Calculated properties

## interstitial H in amorphous In-Nb oxide (In:Nb = 5:1), mean over sites
DFT-HSE06 results
remark: a learned potential made the glass; not checked against measurements; in r2SCAN it would probably ionise first at some sites
lowest single-hop barrier (charge -1, H moves among the metals): 0.96 eV